DFT results

r²SCAN gives MoN2Ti [Imm2] ((001) plane strained biaxially by -2.4%) a distance from Ti to its farthest first-shell neighbor of 2.156 Å and a strain perpendicular to the (001) plane of 1.150 %.
GGA-PBEsol predicts that C54 titanium disilicide [Fddd] has a distance from Ti to its farthest first-shell neighbor of 2.751 Å.